Zr5Ge2Si2 [#64] / r²SCAN / nearest-neighbour spacing d(Si–Si): 2.49 Å / shortest Zr–Si bond length: 2.77 Å / shortest Zr–Ge bond length: 2.78 Å
SmPd2Si2 [#139] / r²SCAN / average Bader charge of Sm: 1.64 e / average Bader charge of Pd: -0.81 e / average Bader charge of Si: -0.01 e